Computed values

- tetragonal ScNbGe (P4/nmm): r²SCAN resistivity times mean free path along worst axis 26.9 ×10⁻¹⁶ Ω m², spin polarisation of current 19 %